DFT results

lithium uranium oxide (Li4UO5) (No. 87) by DFT (r2SCAN) -> formation enthalpy -2.71 eV/atom; vs observed: formation enthalpy -2639.4 kJ/mol (298.15 K, solution calorimetry)
ordered Mg0.5Zn0.5Se (No. 123) by hybrid DFT (HSE06) (remark: doubtful: it includes the strain energy of another functional's geometry) -> formation enthalpy -0.96 eV/atom
CsCl-type AlIr, at 8 gigapascals by DFT (r2SCAN) -> electronic density of states near the Fermi level (within about 0.2 eV) 0.228 states/eV per atom, mean Fermi speed 4.948 10⁵ m/s
strontium zirconium titanium oxide (Sr3ZrTi2O9) (No. 164) by AM05 -> directional harmonic mean hole mass ⟨1/mh*⟩⁻¹ 1.172 m_e
full-Heusler AlFe2V, biaxial ε∥ = -1%, (001) plane by AM05 -> calculated Eg 0.00 eV
CH7F5N6O2S (No. 2) by DFT-LDA (remark: doubtful) -> directional harmonic mean hole mass ⟨1/mh*⟩⁻¹ 8.662 m_e
sodium lithium platinum oxide (NaLi3PtO4) (No. 1), Cm-ordered, unlike-pair fraction 54% by r2SCAN+rVV10 -> volume per atom 10.6 Å3/atom
FH3Si (No. 14) by DFT-LDA -> directional harmonic mean hole mass ⟨1/mh*⟩⁻¹ 2.285 m_e
Si2GeSn (Pmm2), +4.5% biaxial strain in the (001) plane, other dimensions held by DFT-LDA (remark: without LO-TO splitting) -> highest-frequency Γ mode without LO–TO splitting 383 1/cm
ZrSb (P213) by DFT (PBEsol) -> isotropic Poisson ratio (VRH) 0.259, longitudinal sound speed in the polycrystalline material 5.054 km s⁻¹, isotropic aggregate VS 2.884 km s⁻¹, Debye temperature (elastic) 340.1 K
Hf2S6Se4Sn3 (No. 156), at 1 gigapascals by r2SCANh -> calculated Eg^dir 2.073 eV
Cl2LiO4Sb3 (No. 38) by SevenNet-l3i5+D3(BJ) (machine-learned potential) -> formation enthalpy -1.48 eV/atom
BO4W (No. 82) by PET-OMat-S (machine-learned potential) (remark: doubtful: it relaxed to a cell whose proportions differ from the given one's by over 8%) -> lowest Γ-point phonon frequency excluding acoustic modes (imaginary reported as negative) 135.3 1/cm
Ti2Cu3 (P4/nmm), +3.6% biaxial strain in the (001) plane by BLYP -> electronic density of states near the Fermi level (within about 0.2 eV) 0.519 states/eV per atom, DOS spin polarization near EF 0.50 %, largest atomic spin magnetic moment 0.240 μB
ordered HgS0.25Se0.5Te0.25 (No. 115) by DFT (PBEsol) -> bulk modulus 51 GPa
RuPdAs (F-43m), on the lattice of RuPdP by MS1 -> electronic density of states near the Fermi level (within about 0.2 eV) 0.338 states/eV per atom, mean Fermi speed 8.244 10⁵ m/s